DFT results

the reaction SiH2I2* → SiHI2* + H* on Si-terminated IrSi(011) (axes b < a < c) precovered with 5.1 F per nm², 1.57 nm² cell by optB88-vdW//rev-vdW-DF2 (remark: not checked against measurements; it may split as it lands) -> ΔE<sub>rxn</sub> (species adsorbed separately) -1.45 eV
elementary step Al(acac)(CH<sub>3</sub>)<sub>2</sub>* → Al(CH<sub>3</sub>)<sub>2</sub>* + acac* on Mo(111), acac: acetylacetonate by rev-vdW-DF2 (remark: this method puts whole depositions too far uphill) -> ΔE<sub>rxn</sub> (species adsorbed separately) -0.05 eV
SiH<sub>3</sub>CH<sub>3</sub>* → SiH<sub>2</sub>CH<sub>3</sub>* + H* over Si-terminated Mo<sub>3</sub>Si(110) in the presence of 3.0 CO per nm², lateral cell area: 1.35 nm² by r²SCAN+rVV10//rev-vdW-DF2 (remark: not checked against measurements) -> ΔE<sub>rxn</sub> (species adsorbed separately) -0.15 eV
clean InP(110) surface, etch step ClF3(g) → ClF2 (on 2 In) + F (on 1 P) (ClF3 breaking its Cl-F bond), A = 1.47 nm² per surface cell by r²SCAN+rVV10 (remark: not checked against measurements) -> energy of the product relative to the separated reactants -4.86 eV
Nb(CH<sub>3</sub>)(ads) → Nb(ads) + CH<sub>3</sub>(ads) on NbSi<sub>2</sub>(10-12), Si termination, Si precoverage 9.8 nm⁻², lateral cell area: 1.53 nm² by RPBE//rev-vdW-DF2 (remark: this method puts whole depositions too far uphill; the surface itself rearranges) -> ΔE<sub>rxn</sub> (species adsorbed separately) -0.70 eV
splitting of RhCl(PF3)2* into co-products RhCl(PF3)* and PF3* on the (100) face of rhodium by rev-vdW-DF2 (remark: this method puts whole depositions too far uphill; a bond is so stretched that an adsorbate may be little more than its pieces) -> ΔE<sub>rxn</sub> (species adsorbed separately) -0.25 eV
the reaction MoO2Br2* + SiI3* → MoO2Br* + SiBrI3* on Si-terminated hexagonal MoSi2(10-11) by optB88-vdW//rev-vdW-DF2 (remark: this method puts whole depositions too far uphill; the surface itself rearranges; an adsorbate has partly split) -> ΔE<sub>rxn</sub> (species adsorbed separately) 0.85 eV
reaction Hf(cyclo[C(CH2)CHCHCHCH])(MeCp)* → Hf(MeCp)* + cyclo[C(CH2)CHCHCHCH]* on Hf/N-terminated HfN(100) by optB88-vdW//rev-vdW-DF2 (remark: this method puts whole depositions too far uphill; an adsorbate's ring lies on the surface, and has nearly left its metal) -> ΔE<sub>rxn</sub> (species adsorbed separately) 0.68 eV
the reaction Al(acac)(CH3)* → Al(acac)* + CH3* on Al-terminated Ni2Al3(10-11), acac: acetylacetonate by rev-vdW-DF2 (remark: this method puts whole depositions too far uphill) -> ΔE<sub>rxn</sub> (species adsorbed separately) 0.38 eV
2×1-reconstructed clean Si(001), reaction H2Se(g) → SeH* + H* (dissociative adsorption) at facing atoms of two dimer rows (bare Si and bare Si), lateral cell area of 2.36 nm² by rev-vdW-DF2//r²SCAN+rVV10 (remark: not checked against measurements; a state with two lone dangling bonds may have a lower, spin-polarized form) -> E(product) − E(separated reactants) -2.09 eV
a-ZnSnO<sub>3</sub>, reaction Sn-O + H2 → Sn-H + H-O of one molecule with one Sn-O bond, one 1.96 Å bond, chosen for its low-lying saddle point, between the attacked Sn (bonded to 5 O) and the leaving O (bonded to 2 Zn and 1 Sn, at 104° and 124° to the bond) by r²SCAN on r²SCAN+rVV10 geometries (remark: the same calculation in r2SCAN+rVV10 missed its lab check on reaction energies; a learned potential made the glass; the search is unsure in glasses with a metal; reducing the cations instead may be far more favourable; the attacked bond doesn't fully break; the energy may include a settling of the glass) -> net reaction energy E<sub>rxn</sub> (reference: molecule in vacuum and empty glass matrix, negative values favorable) 0.53 eV
the reaction NH3* → NH2* + H* on Al/Cu-terminated θ-CuAl2(101) by optB88-vdW//rev-vdW-DF2 (remark: not checked against measurements) -> ΔE<sub>rxn</sub> (species adsorbed separately) -0.38 eV